## a free-standing (-201) film of 6 cation layers cut from β (C2/m) Ga2O3, indexed on a 12.2 × 3.0 × 5.8 Å cell, 2×1 cell, with 4 HF taken up on each face per 45 Å² cell
r2SCAN+rVV10 results
remark: not checked against measurements; sensitive to the arrangement of H; the k-mesh can miss a band edge
ionization energy averaged over both surfaces: 6.86 eV
E_vac − E_CBM averaged over both faces: 3.58 eV
calculated bandgap energy (counting any surface states): 3.27 eV

## Heusler Au2ZrIn (space group Fm-3m), r2SCAN structure
HSE06 + Boltzmann transport with a constant mean free path results
remark: the same calculation in r2SCAN missed its lab check
effective carrier density derived from the magnitude of the averaged Hall coefficient at 295 K: 1.46 ×10²² cm⁻³
μH(295 K) per nm of mean free path: 2.95 cm2/V·s

## an isolated pair of neutral Sr and Hg atoms, lowest electronic state found, head-on collision, by centre-of-mass energy
scalar-relativistic LDA results
remark: not checked against measurements
distance of closest approach at 1000 eV: 0.723 Å
distance of closest approach at 3000 eV: 0.526 Å

## W₅Si₃ (space group #140), 0.2 at.% excess Si
PBEsol + transition-state theory with r2SCAN vibrations results
remark: the same calculation in r2SCAN missed its lab check on diffusion in compounds; leaves out a mechanism that could be faster; a lower path may exist
Arrhenius activation energy of the c-axis mass-transport diffusion coefficient of Si (not the tracer coefficient) at 300 °C: 2.98 eV
log₁₀ of the c-axis Si diffusivity for net mass transport (not the tracer diffusivity) in cm²/s at 100 °C: -40.0
log₁₀ of the c-axis Si diffusivity for net mass transport (not the tracer diffusivity) in cm²/s at 300 °C: -26.0
log₁₀ of the c-axis Si diffusivity for net mass transport (not the tracer diffusivity) in cm²/s at 400 °C: -22.1

## AlN(10-10), with one NH2 on each top Al and one H on each top N, after replacing 4.3 NH2 per nm² by Cl, 0.93 nm² cell
r2SCAN+rVV10 results
mean Bader charge of added Cl bonded to 1 Al: -0.83 e
d(Cl-Al), mean for added Cl bonded to 1 Al: 2.179 Å

## diamond cubic Si (space group #227), substitutional nickel atom (NiSi), net spin 0 μB at charge 0 and 1 μB at charge -1
HISS results
remark: the spin is unsure; this method missed its lab check
acceptor ionization energy (0/−1): 0.71 eV
(0/−1) thermodynamic transition level below the conduction band edge: 0.72 eV
lab value: Si (Fd-3m): defect level above the valence band 0.18 eV (for Ni, acceptor, defect configuration uncertain, Hall effect or DLTS), defect level below the conduction band 0.45 eV (for Ni, acceptor, (0/-), substitutional, activation enthalpy, DLTS)

## gas-phase dissociative ionization e⁻ + CH2SiMe3 → CH3Si(CH)(CH3)2 + H⁺ + 2 e⁻, parent molecule: trimethylsilylmethyl radical
PBE0-D3(BJ)//ωB97X-D3(BJ) results
remark: not checked against measurements
thermochemical threshold at 0 K: 17.93 eV

## anatase TiO2, (001) film strained 50% of the way to the lattice of CaRuO3, space group I41/amd, the ideal anatase cell's axes a ≤ b, single domain at 0 K and fixed strain
DFT-PBEsol results
remark: the same calculation in r2SCAN+rVV10 missed its lab check
out-of-plane dielectric constant between fields of ±1 MV/cm: 29.4
induced polarization along the film normal at E = 1 MV/cm: 2.52 μC/cm²
ESD (1 MV/cm, field normal to film): 1.26 J/cm³

## SiCl₄ adsorbed on amorphous SiO₂ (F: 4.1 nm⁻²), coverage 0.69 per nm², intact
RPA@PBEsol//r2SCAN+rVV10 results
remark: not checked against measurements; one small patch, and a learned potential made the glass; the surface is metastable, as it has a lower form
ΔE_ads (negative means binding): -0.34 eV

## a-In–Ga–Zn–O with cation ratio In:Ga:Zn = 1:2:1, O atom (bonded to 1 Ga and 3 Zn at 1.93 to 2.02 Å), defect-free, quenched sample 4
LAK on r2SCAN geometries results
remark: such values missed their lab check; a learned potential made the glass
¹⁷O quadrupole coupling constant (C_Q): 1.43 MHz

## NbSi2 (space group P6222), jump of one host Si atom into a neighboring Si vacancy, 2.64 Å jump with fractional vector 0.32, 0.63, 0
DFT-PBEsol results
remark: not checked against measurements
migration barrier: 0.67 eV

## a-In–Ga–Zn–O with cation ratio In:Ga:Zn = 4:2:3, In atom (bonded to 6 O at 2.13 to 2.53 Å), defect-free, quenched sample 3
LAK on r2SCAN geometries results
remark: such values missed their lab check, which had only other elements; a learned potential made the glass
indium-115 quadrupolar coupling C_Q: -172 MHz